formula; space group; case; method; remark; surface energy [J/m²]; expt.
YCu4P2(001) surface; P42/mnm; 9.4 Å thick; r2SCAN; -; 1.34; -
CaZn(110) surface; Pm-3m; 20.4 Å thick; HSE06; doubtful: it includes the strain energy of another functional's geometry; 0.70; -
HfZrCoSi2(010) surface; C2/m; 5.8 Å thick; PBEsol; -; 2.69; -
Sc3Mo4(001) surface; I4/mmm; 12.6 Å thick; HISS; doubtful: it includes the strain energy of another functional's geometry; 0.86; -
Au5Ag6Sn(001) surface; Immm; 18.4 Å thick; HSE12s; doubtful: it includes the strain energy of another functional's geometry; 0.93; -
MgY2Cu2(100) surface; P4/mbm; 3.8 Å thick; HISS+SOC; doubtful: it includes the strain energy of another functional's geometry; 1.24; -
ZrTaC(110) surface; C2/m; 6.1 Å thick; r2SCAN+SOC; -; 2.88; -
HgGeSb2(110) surface; I-42d; 11.2 Å thick; MACE-MPA-0 (machine-learned potential); -; 0.27; -
ScPdP; Pnma; (001) surface, 3.7 Å film; r2SCAN; -; 1.61; -
ReGaSi(110) surface; P4/nmm; 4.5 Å thick; r2SCAN; -; 2.16; -
Ir2CuZn(110) surface; P4mm; 7.7 Å thick; BEEF-vdW; doubtful: it includes the strain energy of another functional's geometry; 2.05; -
Cd4HgS4Te(010) surface; Imm2; 8.5 Å thick; PBEsol; -; 0.33; -
InGaNAs(010) surface; Cm; 9.2 Å thick; r2SCAN+rVV10; doubtful: it includes the strain energy of another functional's geometry; 0.42; -
CuGaOS(110) surface; P21/c; 8.9 Å thick; rMS-RPBEl; doubtful: it includes the strain energy of another functional's geometry; 0.19; -
Y2Hf2Ir3(10-11) surface; R-3m; 11.7 Å thick; LDA; doubtful: it includes the strain energy of another functional's geometry; 2.25; -
Sc2InSe; R-3m; (11-20) surface, 7.3 Å film; LDA; doubtful: it includes the strain energy of another functional's geometry; 1.19; -
TaNb5W2(100) surface; I4/mmm; 4.6 Å thick; PET-MAD-S 1.6 (machine-learned potential); -; 2.59; -
Cd2GeSe4(101) surface; I-42m; 5.2 Å thick; r2SCAN+rVV10; doubtful: it includes the strain energy of another functional's geometry; 0.34; -
Ti4TaRu; C2/m; (010) surface, 11.1 Å film; HSE06; doubtful: it includes the strain energy of another functional's geometry; 2.29; -
Rb2LiVS4; Fddd; (010) surface, 13.0 Å film; r2SCAN; -; 0.24; -
Ag4CuZn5(110) surface; P4/mmm; 8.3 Å thick; PBEsol; -; 1.14; -
Sc3Pd2Ni(10-10) surface; P-3m1; 7.9 Å thick; PBEsol; -; 1.55; -
Sr2PdAuIn4(010) surface; Amm2; 4.6 Å thick; r2SCAN+SOC; doubtful: it includes the strain energy of another functional's geometry; 0.86; -
m-ZrO2(110) surface; -; 7.3 Å thick; rigid-ion Morse (force field); -; 2.35; ZrO2 (monoclinic, P21/c): mean surface energy = 1.9 J/m² (surface enthalpy, derived from experimental data)